With PBEsol, we obtain for SnPbTi2O6 [No. 107] a ΘD (elastic) of 346.0 K.

Calculations on the (110) surface of Sc3Si [No. 62] (slab thickness = 8.2 Å) with PBEsol yield a surface formation energy of 1.49 J m⁻².

With PBE0, we obtain for the point defect Sn_Ga (site 2 of 3) in Ag3Ga2AlSe6 [No. 82] (1-in-4 replacement) (remark: doubtful: a missing or small moment may come from starting with too little spin, or none) a calculated widest band gap in the vicinity of the Fermi level of 0.974 eV, a calculated HOMO-LUMO energy gap ΔEHL of 0.000 eV, a net spin magnetic moment per cell of 0.000 μB and a maximum local spin moment of 0.000 μB.

Calculations on the point defect Si_Ru in ruthenium diboride [No. 59] (1-in-8 replacement) with r2SCAN+SOC yield an electronic DOS in a window of about ±0.4 eV centered on the Fermi energy of 0.242 states/eV per atom.

With r2SCAN, we obtain for Y5PtS4 [No. 139] a ΔEf of -2.09 eV atom⁻¹.

With v2-sregTM, we obtain for the (100) surface of Sr2PbGe2 [No. 65] (slab thickness = 6.0 Å) an electronic DOS in a window of about ±0.2 eV centered on the Fermi energy of 0.861 states/eV per atom.

Calculations on the point defect Hf_Mo in D019 MoCo3 [No. 194] (1-in-6 replacement) with PET-OMat-S (machine-learned potential) yield a substitution energy E_sub of -0.74 eV.

Calculations on the (010) surface of Rh6CuAl5 [No. 65] (slab thickness = 18.8 Å) with r2SCAN+D3(BJ)-ATM yield an electronic DOS in a window of about ±0.2 eV centered on the Fermi energy of 0.347 states/eV per atom.

With HSE06, we obtain for the (100) surface of Ca2SnS4 [No. 55] (slab thickness = 14.1 Å) a mean nearest-neighbour (NN) spacing of 2.603 Å, a separation of the film's two opposite outermost atomic planes of 13.75 Å and a smallest interatomic separation of 2.421 Å.

Calculations on a neutral Cu-on-Ga antisite (3-fold site) in Zr2Cu2Ga3 [P21/m] (28-atom cell) with r2SCAN yield an electronic DOS in a window of about ±0.4 eV centered on the Fermi energy of 0.476 states/eV per atom.

With PBEsol, we obtain for the point defect P_i^0 in Ga5Al2PAs6 [No. 119] (simulation box of 28 atoms) a maximum change in position of a host atom of 1.111 Å.

With SG4, we obtain for the point defect Vac_Cu^0 (site 3 of 6) in Ag2Cu3In [No. 156] (48-atom supercell, referenced to the pure elements) (remark: doubtful: it includes the strain energy of another functional's geometry) an energy of formation of 0.94 eV.

With optB88-vdW, we obtain for the (11-20) surface of SrPtZn [P-6m2] (6.5 Å film) an electronic DOS in a window of about ±0.2 eV centered on the Fermi energy of 0.390 states/eV per atom.

Calculations on the (110) surface of In2PBi [No. 122] (slab thickness = 6.7 Å) with r2SCAN yield a mean nearest-neighbour (NN) spacing of 2.634 Å, a separation of the film's two opposite outermost atomic planes of 5.364 Å and a smallest interatomic separation of 2.521 Å.

With PBEsol, we obtain for TaNbC [No. 156] an elastic constant C33 of 484.7 GPa, an elastic constant C44 of 107.0 GPa and an isotropic Poisson ratio (VRH) of 0.285.

With HSE06, we obtain for a slab cut parallel to the (0001) plane of MnIr2Al4 (film thickness ~13 Å, plane indexed on the ordered lattice, In replacing the outermost Al atoms) (remark: doubtful) an E_vac − EF of 3.83 eV.

With PET-OMat-S (machine-learned potential), we obtain for Zr4SnC2Sb [No. 187] a lowest zone-centre optic mode frequency (negative when imaginary) of 68.88 cm-1.

Calculations on Ti substituting for Ta in TaFeSi [Pnma] (1 in 8) with r2SCAN+SOC (remark: doubtful: it includes the strain energy of another functional's geometry) yield a substitution energy E_sub of -0.30 eV.

Calculations on Ge2Bi2S5 [No. 164] with LDA (VWN) yield a CBM effective mass of 0.21 mₑ.

Calculations on a slab cut parallel to the (100) plane of NiHfAs2 (film thickness ~10 Å, plane indexed on the ordered lattice, Sb replacing the outermost As atoms) with PBEsol yield a mean nearest-neighbour (NN) spacing of 2.536 Å, a height difference Δz between the highest and lowest atoms of 8.660 Å and a nearest-neighbour distance from a substitution site to the rest of the slab of 2.433 Å.

Calculations on ScGa4Al3N8 [No. 8] with HISS yield a calculated widest band gap in the vicinity of the Fermi level of 5.005 eV and a calculated HOMO-LUMO energy gap ΔEHL of 5.005 eV.

Calculations on the (10-10) surface of Sc2HfZn6 [No. 191] (slab thickness = 19.3 Å) with HISS yield a calculated band gap of 0.00 eV.

With HSEsol, we obtain for the (010) surface of Al5As3Sb2 [No. 8] (slab thickness = 6.2 Å) an ionization energy of 5.63 eV.

Calculations on the (010) surface of GaAl4P2Sb3 [No. 8] (slab thickness = 4.2 Å) with PBEsol yield a conduction band minimum below the vacuum level of 3.79 eV.